Calculated properties

## LiTa3O8 (space group P21/c), (101) surface, ending in 8 O over LiTa3
r2SCAN results
surface energy: 1.2 J/m²